First-principles data

(101̄0)-oriented ruthenium trioxide surface [P6₃22], outermost layer a half-occupied layer of O, subsurface RuO₂ by r2SCAN meta-GGA → isotropic part of the surface stress tensor (positive for tension) -2.1 N/m
(011̄8)-oriented Mg₄PdAu₃ surface [R3̄m], outermost layer Mg₄PdAu₃, subsurface Mg₄PdAu₃ by r2SCAN meta-GGA → isotropic part of the surface stress tensor (positive for tension) 1.4 N/m
(001)-oriented BaZn₂Al₂ surface [I4/mmm], outermost layer a half-occupied layer of Ba, subsurface Zn by r2SCAN meta-GGA → isotropic part of the surface stress tensor (positive for tension) 0.4 N/m
(0001)-oriented Tb₅Sb₃ surface [P6₃/mcm], outermost layer a half-occupied layer of Tb, subsurface Tb₃Sb₃ by r²SCAN+rVV10 → isotropic part of the surface stress tensor (positive for tension) 1.0 N/m
(0001)-oriented TmMn₂ surface [P6₃/mmc], outermost layer a half-occupied layer of Mn, subsurface Tm by r2SCAN meta-GGA → isotropic part of the surface stress tensor (positive for tension) 1.2 N/m
(001)-oriented YAgSe₂ surface [P2₁2₁2₁], outermost layer Se, subsurface YAg, Se and Se by r2SCAN meta-GGA → isotropic part of the surface stress tensor (positive for tension) 0.6 N/m
(001)-oriented SrCu₃O₄ surface [Cmmm], outermost layer a half-occupied layer of Sr, subsurface Cu₃O₄ by r2SCAN meta-GGA → isotropic part of the surface stress tensor (positive for tension) -0.3 N/m
V5Ga2C3 [R-3m], (01-12) surface, ending in Ga over V, V, C and VC by r2SCAN meta-GGA → isotropic part of the surface stress tensor (positive for tension) 2.0 N/m
(001)-oriented Al₂Ge₂O₇ surface [C2/c], outermost layer Al, subsurface 2 O by r2SCAN meta-GGA → isotropic part of the surface stress tensor (positive for tension) -2.6 N/m
(100)-oriented YPS surface [Pnma], outermost layer P, subsurface YS by r2SCAN meta-GGA → isotropic part of the surface stress tensor (positive for tension) 0.9 N/m
(010)-oriented Mg₃Se₂S surface [Cc], outermost layer Mg₂SeS, subsurface Mg₂Se₂ by r²SCAN+rVV10 → isotropic part of the surface stress tensor (positive for tension) 0.0 N/m
(110)-oriented La₂Rh₂Ga surface [Cmce], outermost layer a half-occupied layer of Ga, subsurface LaRh by r2SCAN meta-GGA → isotropic part of the surface stress tensor (positive for tension) 1.0 N/m